DFT results

With ωB97M-V//r2SCAN+rVV10, we obtain for the reaction Cl* + H* → HCl(g) (recombinative desorption) at the two atoms of one dimer (Ge-Cl and Ge-H) on otherwise H-terminated Si$_{0.75}$Ge$_{0.25}$(001)-(2×1), coherently strained to Si (−1.0% strain) (2.36 nm² cell) (remark: not checked against measurements; one random arrangement of the alloy) an overall reaction energy, products separated of 2.26 eV, an energy change of reaction up to the adsorbed products of 1.93 eV and an E$_{des}$ of the gaseous product of 0.33 eV. With r2SCAN ΔSCF, we obtain for interstitial O next to interstitial O in α-Al2O3 (R-3c) (charge -2, atom: O with 4 Al at 1.86 to 1.91 Å and 5 O at 2.22 to 2.39 Å, part of the defect) (remark: such values missed their lab check) an O 1s core-electron binding energy shift (ΔCEBE) relative to the pristine lattice of -2.09 eV, an initial-state term of ΔE$_B$(O 1s) (defective minus perfect crystal) of -2.13 eV and a ΔE$_B$(O 1s) due to final-state effects (vs. the pristine host) of 0.04 eV.